| crystal | space group | theory | remark | result |
|---|---|---|---|---|
| LaAu₂AlSi | P4/nmm, tetragonal | r2SCAN | - | colour CIELAB (L*) 75; colour CIELAB (a*) -3; colour CIELAB (b*) -1; colour CIELAB (C*) 3 |
| K₃TlMn₂Cl₉ | P3̄m1, trigonal | r2SCAN+U+rVV10 | - | mean Bader charge (K) 0.90 e; mean Bader charge (Tl) 1.00 e; mean Bader charge (Mn) 1.47 e; mean Bader charge (Cl) -0.74 e |
| ZrOsP | Pnma, orthorhombic | r2SCAN | - | reflectance (450 nm) 49 %; reflectance (550 nm) 51 %; reflectance (633 nm) 53 %; reflectance (650 nm) 54 % |
| PuNbO₄ | C2/c, monoclinic | r2SCAN+U | - | mean Bader basin volume (Pu) 17.1 Å³; mean Bader basin volume (Nb) 9.8 Å³; mean Bader basin volume (O) 13.2 Å³ |
| Rb5AgO2S | P4/mmm | HSE06 | - | calculated band gap 2.60 eV |
| Fr₂AgCmBr₆ | Fm3̄m, cubic | r2SCAN+rVV10 | - | energy of formation -1.76 eV/atom |
| C2H4Li2N2O6S | P21/c | r2SCAN+rVV10 | - | hole mass (at 2° from c) 6.1 m_e; hole mass (at 2° from the normal to the bc plane) 17 m_e |
| CoNbTe2 | P3m1 | r2SCAN+rVV10 shifted to the HSE06 gap | - | calculated onset above band gap 0.41 eV; onset of direct absorption at 10 per μm 1.28 eV; direct absorption at 589 nm 21 per μm; efficiency of an ideal solar cell 0.5 μm thick by direct absorption 18.9 % |
| ZrAl₂B₆ | P6/mmm, hexagonal | r2SCAN | - | calculated band gap 0.00 eV |
| CuFe₃Cr₈S₁₆ | P4̄m2, tetragonal | r2SCAN | - | electrons per atom (filled shells, Cu 3d) 9.7; band centre from the Fermi level (filled shells, Cu 3d) -2.01 eV; electrons per atom (filled shells, Fe 3d) 6.3; band centre from the Fermi level (filled shells, Fe 3d) -3.70 eV; electrons per atom (filled shells, Cr 3d) 4.7; band centre from the Fermi level (filled shells, Cr 3d) -2.67 eV |
| ZrCuGa | P6̄m2, hexagonal | r2SCAN | metallic, and in good metals electrons carry most of the heat | electronic thermal conductivity by Wiedemann Franz at 300 K 24 W/(m K); bulk over shear modulus 1.55; longitudinal sound speed 5.70 km/s; transverse sound speed 3.36 km/s; mean sound speed 3.72 km/s; Debye temperature 435 K; minimum lattice thermal conductivity 1.1 W/(m K) |
| TlFeBr₅ | P1̄, triclinic | r2SCAN+U+rVV10 | - | distance to the next valence band of its spin 0.00 eV |